DFT results

When Cu2PtSi [Immm] is calculated with r2SCAN meta-GGA, the electronic density of states at the Fermi level N(EF) is 0.26 per eV per atom. We ran r2SCAN meta-GGA on Ac3InGa5O14 [P321] and found that its electronic density of states at the Fermi level N(EF) is 0.45 per eV per atom. We ran r2SCAN meta-GGA on HfNb3C4 [Cmmm] and found that its electronic density of states at the Fermi level N(EF) is 0.35 per eV per atom. We ran r2SCAN meta-GGA on Ba2Au7Zn [P-4m2] and found that its electronic density of states at the Fermi level N(EF) is 0.32 per eV per atom. When UMo13P9 [P-6m2] is calculated with r2SCAN meta-GGA, the electronic density of states at the Fermi level N(EF) is 0.45 per eV per atom. When V15Cr [Cmmm] is calculated with r2SCAN meta-GGA, the electronic density of states at the Fermi level N(EF) is 1.47 per eV per atom. We ran r2SCAN meta-GGA on HfFe6Sn6 [P6/mmm] and found that its electronic density of states at the Fermi level N(EF) is 0.25 per eV per atom. When Sc4Ir5Al [P4/mmm] is calculated with r2SCAN meta-GGA, the electronic density of states at the Fermi level N(EF) is 0.16 per eV per atom.